Computed values

We ran r2SCAN on orthorhombic Y7B3 (Pmma) (remark: the magnetic order is undecided) and found that its maximum local magnetic moment is 0.46 μB, its magnetization is 0.18 T, its modulus of the electron spin polarization P(EF) is 2 % and its energy gain of the FM state over the most stable alternative spin configuration is 0.0 meV per magnetic atom.
We ran r2SCAN on MnFePd2 (P4/mmm) and found that its mean atomic volume is 14.4 Å3/atom.
When the tetragonal MgGeBi2 (102) surface (I-42d) is calculated with r2SCAN+rVV10 (remark: perhaps lowered by a distortion), the surface energy per unit area is 0.48 J/m2.
When MnP-type PdGe (spin-paired calculation) is calculated with r2SCAN, the E_f is -0.42 eV/atom.
When orthorhombic GaLaCa3Sb4 (Immm) is calculated with r2SCAN, the crystal density is 4.70 g/cc, the formation energy with respect to competing phases is 80 meV/atom, the crystal binding energy relative to isolated atoms is 3.61 eV/atom and the density of states at the Fermi level is 0.11 per eV per atom.
We ran r2SCAN on InNbWN4 (P3m1) and found that its crystal density is 8.53 g/cc, its formation energy with respect to competing phases is 99 meV/atom, its crystal binding energy relative to isolated atoms is 5.67 eV/atom and its density of states at the Fermi level is 0.23 per eV per atom.
We ran r2SCAN on orthorhombic Nb5Si2 (Fmmm) and found that its crystal density is 7.41 g/cc, its formation energy with respect to competing phases is 80 meV/atom, its crystal binding energy relative to isolated atoms is 6.41 eV/atom and its density of states at the Fermi level is 0.73 per eV per atom.
When MgBePN3 (Cc) is calculated with HSE06, the HSE06 bulk modulus is 200 GPa, the shear modulus calculated with the HSE06 hybrid functional is 131 GPa and the modulus of elasticity (HSE06) is 322 GPa.
We ran r2SCAN on BaMo2O7 (Cc) and found that its crystal density is 5.05 g/cc, its formation energy with respect to competing phases is 21 meV/atom and its crystal binding energy relative to isolated atoms is 5.78 eV/atom.
When monoclinic SnAlGaMgAs4 (Pc) is calculated with HSE06, the theoretical Eg^dir is 1.42 eV.
We ran r2SCAN on hexagonal GaVTi2 (P-6m2) and found that its crystal density is 5.71 g/cc, its formation energy with respect to competing phases is 70 meV/atom, its crystal binding energy relative to isolated atoms is 4.50 eV/atom and its density of states at the Fermi level is 0.52 per eV per atom.
We ran r2SCAN on tetragonal RhCo2Li (P4mm) and found that its crystal density is 8.06 g/cc, its formation energy with respect to competing phases is 152 meV/atom, its crystal binding energy relative to isolated atoms is 4.05 eV/atom and its density of states at the Fermi level is 0.55 per eV per atom.
When the cubic ZnCo7 (331) surface (Fm-3m) is calculated with r2SCAN, the surface energy per unit area is 2.40 J/m2.
We ran r2SCAN on rhombohedral Mn3P2 (R32) and found that its E_f is -0.43 eV/atom.
When the rhombohedral Re3Si (11-20) surface (R-3c) is calculated with PBEsol, the surface energy per unit area is 2.66 J/m2.
We ran r2SCAN+DMFT at 600 K with a fixed double counting on monoclinic Al3CuMn2 (C2/m) (double counting: fixed, bands: r2scan, kelvin: 600) and found that its relative DMFT spectral weight of the magnetic ions at the poorer gap edge (taken as 0 for no gap or a gap set by a wide band) is 0.00 %.
We ran r2SCAN+rVV10 on tetragonal SrRbSb (P4/nmm) and found that its crystal density is 3.63 g/cc, its formation energy with respect to competing phases is 29 meV/atom and its crystal binding energy relative to isolated atoms is 2.81 eV/atom.
When rhombohedral Zn3Ba (R-3m) (spin-paired calculation) is calculated with r2SCAN, the theoretical energy band gap is 0.00 eV.
When Fe2GaCrO6 (Cm) is calculated with r2SCAN+U, the mean atomic volume is 10.9 Å3/atom.
We ran r2SCAN on rhombohedral MoZn4N4 (R-3m) (remark: the magnetic order is undecided) and found that its net magnetic moment μ is 0.09 μ_B/atom.
When monoclinic IrO7N2 (C2/c) is calculated with r2SCAN+rVV10, the mean atomic volume is 13.2 Å3/atom.
We ran r2SCAN on ScMgNi5 (R3m) and found that its crystal density is 6.75 g/cc, its formation energy with respect to competing phases is 23 meV/atom, its crystal binding energy relative to isolated atoms is 4.45 eV/atom and its density of states at the Fermi level is 0.85 per eV per atom.
We ran r2SCAN on the orthorhombic NiK2As2 (110) surface (Cmcm) (spin-paired calculation) and found that its surface energy per unit area is 0.29 J/m2.
When tetragonal GaCuGe2As4 (I-4) is calculated with r2SCAN, the mean atomic volume is 22.2 Å3/atom.